{"compound": "surface-hydroxylated m-HfO2(-111) (2.3 OH_t and 2.3 OH_br per nm²)", "system": "C atom (bonded to H and 2 C; one of 4 alike) of intact adsorbed benzotriazole, adsorbed at an areal density of 0.76/nm²", "method": "HSE06 ΔSCF on r2SCAN+rVV10 geometries", "remark": "not checked against measurements", "core-level C 1s binding-energy shift (relative to C bonded to H and 2 C in gaseous benzotriazole, 1.38 and 1.40 Å from its heavy neighbours) [eV]": -0.16}
{"compound": "hydroxylated α-cristobalite SiO2(101) (single silanols, 4.9 OH/nm²)", "system": "C atom (bonded to 3 H and C; 1.6 Å above the adsorbate-free surface's top heavy atom; one of 2 alike) of intact adsorbed GaEt3, adsorbed at an areal density of 0.61/nm²", "method": "HSE06 ΔSCF on r2SCAN+rVV10 geometries", "remark": "not checked against measurements", "core-level C 1s binding-energy shift (relative to C bonded to 3 H and C in gaseous GaEt3) [eV]": -0.95}
{"compound": "clean RuAl(110)", "system": "C atom (bonded to H, 2 C and Ni, and to Ru of the surface; one of 2 alike) of intact adsorbed NiCp2, adsorbed at an areal density of 1.00/nm²", "method": "RPBE ΔSCF on r2SCAN+rVV10 geometries", "remark": "not checked against measurements; partly dissociated, with a bond stretched by over 18%", "core-level C 1s binding-energy shift (relative to C bonded to 4 H in gaseous CH4, after adding the adsorbate-free surface's work function) [eV]": -1.99}
{"compound": "clean Si(100)-p(2×2) surface with asymmetric dimers", "system": "C atom (bonded to 2 H, C and Ga; C-C 1.53 Å, C-Ga 2.00 Å; one of 2 alike) of intact adsorbed GaEt3, adsorbed at an areal density of 0.85/nm²", "method": "PBEsol ΔSCF on r2SCAN+rVV10 geometries", "remark": "not checked against measurements; at best metastable, as a reacted form is lower", "core-level C 1s binding-energy shift (relative to C bonded to 2 H, C and Ga in gaseous GaEt3) [eV]": -1.44}
{"compound": "bare Ru(0001)", "system": "C atom (in C3H7Cl2Si; bonded to 3 H and C) of reacted Si(nPr)Cl3 (split into C3H7Cl2Si (on Ru) and Cl (on Ru)), coverage 0.99 per nm²", "method": "PBEsol ΔSCF on r2SCAN+rVV10 geometries", "remark": "not checked against measurements; other products may be lower; the hole is probably overscreened in this small cell; a charge-transfer final state, so the main line may lie higher", "core-level C 1s binding-energy shift (relative to C bonded to 3 H and C in gaseous Si(nPr)Cl3, after adding the adsorbate-free surface's work function) [eV]": -0.81}
{"compound": "bare Mo(110)", "system": "C atom (bonded to 3 H and N; 2.8 Å above the adsorbate-free surface's top heavy atom; one of 4 alike) of intact adsorbed Sn(NMe2)4, coverage 0.89 per nm²", "method": "r2SCAN ΔSCF on r2SCAN+rVV10 geometries", "remark": "not checked against measurements; at best metastable, as a reacted form is lower", "core-level C 1s binding-energy shift (relative to C bonded to 3 H and N in gaseous Sn(NMe2)4, after adding the adsorbate-free surface's work function) [eV]": -1.01, "initial-state part of the C 1s shift (relative to C bonded to 3 H and N in gaseous Sn(NMe2)4, after adding the adsorbate-free surface's work function) [eV]": 1.49, "final-state (screening) part of the C 1s shift (relative to C bonded to 3 H and N in gaseous Sn(NMe2)4, after adding the adsorbate-free surface's work function) [eV]": -2.50}
{"compound": "bare α-Al2O3 (0001) substrate", "system": "C atom (in C5H7O2; bonded to 3 H and C; one of 2 alike) of reacted acetylacetone (enol) (split into C5H7O2 (on Al) and H (on O)), adsorbed at an areal density of 0.73/nm²", "method": "r2SCAN ΔSCF on r2SCAN+rVV10 geometries", "remark": "not checked against measurements; other products may be lower", "core-level C 1s binding-energy shift (relative to C bonded to 3 H and C in gaseous Hacac, 1.50 Å from its heavy neighbour) [eV]": -0.52, "initial-state part of the C 1s shift (relative to C bonded to 3 H and C in gaseous Hacac, 1.50 Å from its heavy neighbour) [eV]": 0.40, "final-state (screening) part of the C 1s shift (relative to C bonded to 3 H and C in gaseous Hacac, 1.50 Å from its heavy neighbour) [eV]": -0.92}
{"compound": "clean (001) face of TiSi2 in the C54 structure", "system": "C atom (in CH3; bonded to 3 H, and to Si and Ti of the surface) of reacted GaMe3 (split into C2H6Ga (on Si and Ti) and CH3 (on Si and Ti)), adsorbed at an areal density of 0.64/nm²", "method": "r2SCAN ΔSCF on r2SCAN+rVV10 geometries", "remark": "not checked against measurements; the thin slab distorts; the surface is metastable, as it has a lower form; other products may be lower", "core-level C 1s binding-energy shift (relative to C bonded to 3 H and Ga in gaseous GaMe3, after adding the adsorbate-free surface's work function) [eV]": -1.40, "initial-state part of the C 1s shift (relative to C bonded to 3 H and Ga in gaseous GaMe3, after adding the adsorbate-free surface's work function) [eV]": 1.16, "final-state (screening) part of the C 1s shift (relative to C bonded to 3 H and Ga in gaseous GaMe3, after adding the adsorbate-free surface's work function) [eV]": -2.56}
{"compound": "uncovered (111) face of aluminum", "system": "C atom (in CH3; bonded to 3 H, and to Al of the surface) of the adsorbed product of the step SiMe3* → SiMe2* + Me* (earlier: SiMe3(NMe2) dissociates at its bond to NMe2), adsorbed at an areal density of 0.91/nm²", "method": "r2SCAN ΔSCF on r2SCAN+rVV10 geometries", "remark": "not checked against measurements; the product may have lower forms", "core-level C 1s binding-energy shift (relative to C bonded to 3 H and Si in gaseous SiMe3(NMe2), after adding the adsorbate-free surface's work function) [eV]": -2.15, "initial-state part of the C 1s shift (relative to C bonded to 3 H and Si in gaseous SiMe3(NMe2), after adding the adsorbate-free surface's work function) [eV]": 0.00, "final-state (screening) part of the C 1s shift (relative to C bonded to 3 H and Si in gaseous SiMe3(NMe2), after adding the adsorbate-free surface's work function) [eV]": -2.15}
{"compound": "(111)-oriented CoSi2 with a bare surface ending in the atomic planes Si, Co, Si", "system": "C atom (bonded to 3 C and N; C-C 1.52 to 1.53 Å, C-N 1.55 Å) of intact adsorbed SiH2(NHtBu)2, adsorbed at an areal density of 0.91/nm²", "method": "PBEsol ΔSCF on r2SCAN+rVV10 geometries", "remark": "not checked against measurements; at best metastable, as a reacted form is lower", "core-level C 1s binding-energy shift (relative to C bonded to N and 3 C in gaseous SiH2(NHtBu)2, after adding the adsorbate-free surface's work function) [eV]": 0.06}
{"compound": "β-Ga2O3", "space_group": "C2/m", "system": "C on O's site next to F on O's site, charge -1, on the O site with 4 Ga at 1.87 to 2.07 Å and the O site with 3 Ga at 1.84 to 1.94 Å, atom: C with 4 Ga at 1.89 to 1.94 Å, part of the defect", "method": "HSE06 ΔSCF on r2SCAN geometries", "remark": "such values missed their lab check", "core-level C 1s binding-energy shift (relative to interstitial C at charge +4) [eV]": -11.81}
{"compound": "unfunctionalized (10-10) face of ZnO in the wurtzite structure", "system": "C atom (in C4H12HfN2; bonded to 3 H and N; C-N 1.46 Å) of the adsorbed product of the step Hf(NMe2)3* → Hf(NMe2)2* + NMe2* (earlier: Hf(NMe2)4 dissociates at its bond to NMe2), adsorbed at an areal density of 0.75/nm²", "method": "HSE06 ΔSCF on r2SCAN+rVV10 geometries", "remark": "not checked against measurements; the product may have lower forms", "core-level C 1s binding-energy shift (relative to C bonded to 3 H and N in gaseous Hf(NMe2)4) [eV]": 0.22}
{"compound": "TiN(111), with a full layer of O in the places of the next N, and H on one O in three", "system": "C atom (in C7H18NSi, which has no bond to the surface; bonded to 2 H, N and C; one of 2 alike) of reacted trimethyl(pyrrolidino)silane (turned into C7H18NSi (with H from the slab, with no bond to the surface)), coverage 1.08 per nm²", "method": "r2SCAN ΔSCF on r2SCAN+rVV10 geometries", "remark": "not checked against measurements; an idealized termination; other products may be lower; the hole is probably overscreened in this small cell; a charge-transfer final state, so the main line may lie higher", "core-level C 1s binding-energy shift (relative to C bonded to 2 H, N and C in gaseous SiMe3(NC4H8), after adding the adsorbate-free surface's work function) [eV]": 0.08, "final-state (screening) part of the C 1s shift (relative to C bonded to 2 H, N and C in gaseous SiMe3(NC4H8), after adding the adsorbate-free surface's work function) [eV]": -1.46}
{"compound": "bare AlN(10-10)", "system": "C atom (in C3H7O; bonded to 3 H and C; C-C 1.52 Å) of reacted iPrOH (split into C3H7O (on Al) and H (on N)), coverage 1.08 per nm²", "method": "HSE06 ΔSCF on r2SCAN+rVV10 geometries", "remark": "not checked against measurements; other products may be lower", "core-level C 1s binding-energy shift (relative to C bonded to 3 H and C in gaseous iPrOH) [eV]": -1.26}
{"compound": "4H-silicon carbide", "system": "complex formed by a Si-on-C antisite defect and a C self-interstitial, 4H polytype, charge 0, on the C site with 4 Si at 1.89 Å, atom: C with 4 Si at 1.90 to 1.92 Å, 3.3 Å from the defect", "method": "PBEsol ΔSCF on r2SCAN geometries", "remark": "such values missed their lab check", "core-level C 1s binding-energy shift (relative to the same site in the perfect crystal) [eV]": 0.26, "core-level C 1s binding-energy shift (relative to the mean over C's sites in the perfect crystal) [eV]": 0.29}